Calculated properties

When a slab model of the orthorhombic Pca21 HfO2 (010) surface (free-standing, 6 cation layers) (polar axis ∥ c, surface O-to-Cl exchange (2 Cl per O) at a coverage of 1 exchanged O per 26 Å² on each face) is calculated with r²SCAN+rVV10 (remark: not checked against measurements), the effective coordination number in cation layer 1 from the surface, averaged over both faces is 6.3, the effective coordination number in cation layer 2 from the surface, averaged over both faces is 6.8 and the effective coordination number in cation layer 3 from the surface, averaged over both faces is 6.8.